Computed values

fluorinated rutile SnO2(110) slab with 9.3 surface F per nm², reaction SnCl2* + F* + SiCl4(g) → SnCl3* + SiFCl3(g) at a top Sn atom (originally bonded to 5 O and 1 F), A = 1.29 nm² per surface cell by HSE06-D3(BJ)//r²SCAN+rVV10 (remark: not checked against measurements; a state may be metastable; sensitive to the slab's thickness) => reaction energy ΔE for taking up the ligand -0.69 eV
Ru(CH3C(O)CHC(CH2)O)(acac) dissociation to Ru(acac) + CH3C(O)CHC(CH2)O (all species adsorbed on Ru(10-15)), acac: acetylacetonate by harmonic transition-state theory on optB88-vdW//rev-vdW-DF2 (remark: the same calculation in rev-vdW-DF2 missed its lab check on barriers) => decadic logarithm of the forward rate coefficient in s⁻¹ at 200 °C 2.7, decadic logarithm of the forward rate coefficient in s⁻¹ at 300 °C 4.6, decadic logarithm of the forward rate coefficient in s⁻¹ at 400 °C 6.0, log10(k_rev/s⁻¹) at 300 °C, per site at unit coverages 2.6
2-atom Ir cluster on bare W-terminated WC(0001), lowest-energy structure found, unreacted with the surface by RPBE (remark: the same calculation in r2SCAN+rVV10 missed its lab check) => energy per atom to break the cluster up completely into isolated adatoms on the surface -0.03 eV, ΔE for detaching one adatom to infinite separation on the surface -0.07 eV, E_f/atom, referenced to the bulk metal -0.03 eV, E_bind per atom, free-atom reference (positive = stable) 6.56 eV
amorphous mixed oxide of indium, gallium and zinc in the atomic proportions 1:3:6, Zn atom (bonded to 5 O; 3.78 Å from the defect) at interstitial H (charge +1; as a hydroxyl; nearest metals Ga at 2.3 Å, Zn at 2.5 Å, In at 2.6 Å, In at 2.9 Å and Ga at 2.9 Å) by DFT (r2SCAN) (remark: such values missed their lab check; a learned potential made the glass) => C_Q (e²qQ/h) of ⁶⁷Zn 14.4 MHz, quadrupole asymmetry parameter η 0.82
dissociation of adsorbed CFCOH into adsorbed CFCO and H on Cu(111) by optB88-vdW//rev-vdW-DF2 (remark: not checked against measurements) => reaction energy for separately adsorbed reactants and products 0.43 eV
InGaZnO4 (R3m) with [Y_Ga] = 7.7×10²⁰ cm⁻³ (6.25% of all Ga sites), Ga and Zn on separate crystal planes, periodically arranged neutral dopants, cell fixed to the undoped r2SCAN one, spin-orbit interaction omitted by TASK on r²SCAN geometries (remark: not checked against measurements) => root-mean-square matrix element for electron scattering by dopants, multiplied by the cell volume, at wavevector transfer 0.60 Å⁻¹ and 1.09 eV from the band edge 57 eV Å³
isolated neutral Nb–Xe diatomic system, lowest electronic state found, unrestricted calculation by scalar-relativistic r²SCAN => expectation value of S² at a separation of 0.8 Å 0.76, expectation value of S² at a separation of 0.9 Å 3.76, expectation value of S² at a separation of 1 Å 3.76, expectation value of S² at a separation of 1.1 Å 3.76, expectation value of S² at a separation of 1.2 Å 0.77, expectation value of S² at a separation of 1.3 Å 3.76
PH* → H* + P* on Si-terminated tetragonal MoSi2(112) by r²SCAN+rVV10//rev-vdW-DF2 (remark: not checked against measurements; the surface itself rearranges) => reaction energy for separately adsorbed reactants and products -0.86 eV
gas-phase reaction [Cu(OMe)]2 → 2 Cu(OMe) by a collision-limit estimate on r²SCAN-D4//PBE0-D3(BJ) (remark: not checked against measurements) => log10 of an upper bound on the high-pressure rate constant in s⁻¹ at 200 °C -6.7, log10 of an upper bound on the high-pressure rate constant in s⁻¹ at 300 °C -2.5, log10 of an upper bound on the high-pressure rate constant in s⁻¹ at 400 °C 0.6
rutile TiO2 with 2 Ti replaced by Al and 1 oxygen vacancy in a supercell of 16 formula units, lowest arrangement found, (110) film at 0% biaxial strain, space group Fmm2, the ideal rutile cell's axes a ≤ b by DFT (LDA) (remark: the same calculation in PBEsol on the r2SCAN+rVV10 structure missed its lab check; for one orientation of the dopants) => ε_∞ along a 6.27, clamped-ion permittivity along the b axis 6.27, optical-frequency dielectric constant for E ∥ c 7.71
corundum (Al2O3), Sb_{Al} defect, charge-neutral by HSE06 (partly with r²SCAN force constants) + T-matrix (remark: not checked against measurements) => resonance frequency for phonon scattering 3.9 THz
diamond (C), Sb_{C} defect, using elemental reference phases for the atomic chemical potentials by hybrid DFT (HSE06) (remark: not converged with the cell's size; not checked against measurements) => formation energy with the Fermi level at midgap 14.58 eV, equilibrium charge state for a mid-gap Fermi level 1 e, defect formation energy ΔH_D,q (q = +1, E_F = E_V) 11.93 eV, defect formation energy ΔH_D,q (q = 0, E_F = E_V) 16.82 eV
aqueous cleavage of the Si-N bond of SiF3-NHSiH3 (a cluster model of silicon nitride) by NH2OH (by its O), associative pathway, 3 additional explicit waters, etchant concentration 1 mol/L by ωB97M-V/SMD//B3LYP-D4 (remark: this method missed its lab check) => electronic energy of the reactant complex relative to the isolated reactants -28.4 kJ/mol, E_el(INT1, adduct) − E_el(separated reactants) -42.1 kJ/mol, electronic energy of the second transition state (hydrogen transfer) with respect to the isolated reactants -30.9 kJ/mol, electronic energy of the adduct intermediate IM2 with respect to the separated reactants -85.2 kJ/mol, electronic energy of TS3 (Si–O bond formation) relative to separated reactants -50.6 kJ/mol, IM3 adduct electronic energy (vs. free reactants) -67.5 kJ/mol
CH4 adsorbed on Si(111), with one Cl on each top Si atom, coverage 0.87 per nm², intact by ωB97M-V//r²SCAN+rVV10 (remark: not checked against measurements) => adsorption energy E_ads (negative = exothermic) -0.11 eV
gaseous Zr(C8H9)(C7H7) (C8H9 has SMILES C=CCc1ccc[cH-]1, C7H7 has SMILES C1=CC=C[CH-]C=C1), from the crystal with space group P21/c, 4 formula units per primitive cell, an ordered model of a disordered crystal by rev-vdW-DF2 => dipole moment 2.03 D, mean r(Zr–C) 2.415 Å
dissociative attachment of a free electron to SnCl(OH)2 (gas phase, products Sn(OH)2⁻ and Cl) by r²SCAN-D4//ωB97X-D3(BJ) (remark: not checked against measurements) => 0 K thermochemical limit for the reaction 1.42 eV
bcc Li by DFT-PBEsol (remark: not checked against measurements) => Fermi surface area (both spin channels included) 32.5 Å⁻², Fermi velocity averaged over the Fermi surface 8.68 ×10⁵ m/s, g(E_F), electronic density of states per atom at the Fermi level 0.473 states/(eV atom)
2×1 reconstruction of the Si0.5Ge0.5 (100) surface terminated with one hydrogen per dimerized atom, reaction Ge-H* + BCl3 → Ge-Cl* + BHCl2, 1.22 nm² surface unit cell, gas-phase pressure of 10 Pa by transition-state theory on ωB97M-V//r²SCAN+rVV10 (remark: r2SCAN+rVV10 missed its lab check on sticking probabilities; one random arrangement of the alloy) => log10 of the net turnover frequency in s⁻¹ at 150 °C, neglecting competing reactions -3.7, log10 of the net turnover frequency in s⁻¹ at 250 °C, neglecting competing reactions -2.9, log10 of the net turnover frequency in s⁻¹ at 350 °C, neglecting competing reactions -2.4, log10 of the net turnover frequency in s⁻¹ at 450 °C, neglecting competing reactions -2.0
interstitial O near the interface of SiO2 on Si3N4, 1.9 Å into the amorphous SiO2 from interface 1, bonded to 2 Si at charge +2, bonded to 2 Si at charge -2 by HISS (remark: one site in one model; a metastable level in HSE06; includes a wider rearrangement of the stack; the defect moves or rebonds away from this site; the same calculation in HSE06 missed its lab check) => (0/-1) charge transition level above the a-Si3N4 VBM 4.08 eV
AlN(0001) with three NH2 and one NH3 per four surface Al atoms, reaction N-H* + RuCpEt(CO)2 → N-Ru(C5H5)(CO)2* + C2H6 (RuCpEt(CO)2 = dicarbonyl(cyclopentadienyl)(ethyl)ruthenium), slab cell with a surface area of 1.00 nm² by HSE06-D3(BJ)//r²SCAN+rVV10 (remark: r2SCAN+rVV10 missed its lab check on barriers; a lower path may exist; the polar slab has an unscreened field) => ΔE‡ (from the adsorbed state) 2.98 eV, ΔE_TS (vs. separated reactants) 2.32 eV
Mo(CH2CHCH2)Cp(CO)2 adsorbed on Mo(111) by rev-vdW-DF2 (remark: this method missed its lab check on binding energies; some starts fell apart, so it may be short-lived) => free energy of adsorption with harmonic vibrational contributions at 200 °C and 10 Pa -2.45 eV, free energy of adsorption with harmonic vibrational contributions at 300 °C and 10 Pa -2.11 eV, free energy of adsorption with harmonic vibrational contributions at 400 °C and 10 Pa -1.77 eV
one Cr atom on a free-standing trigonal-prismatic (1H) WSe2 monolayer lacking one Se atom in the upper face and the Se atom directly beneath it by HSE06+rVV10 on r²SCAN+rVV10 geometries (remark: the same calculation in r2SCAN+rVV10 missed its lab check) => −ΔE_ads at the most stable site, relative to the free atom 2.38 eV, energy at the most stable site relative to an adatom on the pristine sheet -1.63 eV
the reaction SiH2Cl2* → SiHCl2* + H* on Rh(111) by RPBE//rev-vdW-DF2 (remark: it probably has a faster way to split; no saddle was found on the path; a reactant or product has no intact minimum) => E_a,app along the proposed path (gas-phase reactant as reference) 0.23 eV
a-InGaZnO4 (low density, 4.75 g/cc), O atom (bonded to 1 In, 1 Ga and 1 Zn; 2.95 Å from the defect) at an O vacancy (charge 0; the missing O was bonded to 1 In, 1 Ga and 1 Zn; nearest metals In at 1.5 Å, Zn at 1.7 Å, Ga at 2.7 Å, Zn at 2.9 Å and Zn at 3.5 Å) by DFT (r2SCAN) (remark: such values missed their lab check; a learned potential made the glass; includes a lasting rearrangement of the glass) => electric quadrupole coupling constant C_Q of the O-17 nucleus 3.93 MHz, quadrupole asymmetry parameter η 0.42
the reaction SiBr3* → SiBr2* + Br* on Si-terminated tetragonal WSi2(112) by rev-vdW-DF2 (remark: this method missed its lab check; the saddle has no imaginary mode on a rigid slab; the saddle is mainly another motion than the bond's breaking) => activation energy (E_a) relative to the adsorbed reactant state 0.10 eV
BaZrO3 in its perovskite form, (111)-oriented film under 0% biaxial strain, space group P-1, pseudocubic setting with a ≤ b ≤ c by DFT-PBEsol (remark: the same calculation in PBEsol on the r2SCAN+rVV10 structure missed its lab check; its symmetry isn't settled) => ε_∞ along a 4.93, clamped-ion permittivity along the b axis 4.93, optical-frequency dielectric constant for E ∥ c 4.97
α-cristobalite SiO2(101) surface with 4.9 single silanol groups per nm², Al atom (bonded to 3 C, and to O of the surface) of intact adsorbed Al2Me6, adsorbate coverage of 0.61 per nm² by PBEsol ΔSCF on r²SCAN+rVV10 geometries (remark: its lab check passed, but had no case like this; partly dissociated, with a bond stretched by over 18%; its calibration, in a metal, may not carry over) => Al 2p3/2 XPS peak position on a binding-energy scale zeroed at the adsorbate-free surface's vacuum level and calibrated with one measured line 78.33 eV
gaseous [Sc(NMe2)3]2 by PBE0-D3(BJ) => dipole moment 0.55 D, orbital energy of the HOMO -5.60 eV, calculated HOMO-LUMO energy gap 4.86 eV, zero-point vibrational energy 1281.6 kJ/mol, S° at T = 298 K 834 J/(mol K), harmonic wavenumber of the strongest infrared band 2945 1/cm
β-Ga2O3 (space group C2/m) doped with 9.5×10²⁰ cm⁻³ Nb substituting for 2.5% of the Ga, neutral impurity under periodic boundary conditions, site surrounded by 6 O, site-symmetry group m (C_s), cell held at the undoped r2SCAN lattice, without spin-orbit coupling by LAK on r²SCAN geometries (remark: not checked against measurements; dopant states pin the Fermi level, so the carrier count is an estimate) => band velocity relative to the undoped band's (corrected for the array's band folding, conduction band, at the level that 0.5 electrons per dopant would reach) 0.98, spectral weight kept by the unfolded band (conduction band, at the level that 0.5 electrons per dopant would reach) 97 %, share of the band on Nb (conduction band, at the level that 0.5 electrons per dopant would reach) 1.0 %, share of the band on the replaced atom before doping (conduction band, at the level that 0.5 electrons per dopant would reach) 1.4 %
CH3CCHC(CH3)O/NiAl(110) with mixed Al/Ni termination by rev-vdW-DF2 (remark: this method missed its lab check) => reaction energy to form it from the gases CH4, H2O and H2 4.67 eV
second transition state in the aqueous cleavage of the Si-N bond of Si(OSi(OH)3)(OH)2-NHSiH3 (a cluster model of nitride with silica on it) by acid hydrolysis with H3O⁺, 3 further explicit waters, etchant at 1 mol/L, associative path; at this point: H transfer by B3LYP-D4/C-PCM => Si–N distance to the leaving group 1.970 Å, magnitude of the imaginary vibrational frequency 538 1/cm
a-In-Ga-O (cation ratio In:Ga = 3:1), O atom (bonded to 3 In and 1 Ga; 3.98 Å from the defect) at interstitial H (charge -1; as a hydroxyl; nearest metals In at 2.6 Å, In at 2.6 Å, In at 2.7 Å, Ga at 2.8 Å and Ga at 2.9 Å) by LAK on r²SCAN geometries (remark: such values missed their lab check; a learned potential made the glass; it may ionize in a larger cell; metals trap two of the electrons, and in HSE06 such forms are almost never as stable as charge +1) => electric quadrupole coupling constant C_Q of the O-17 nucleus -2.26 MHz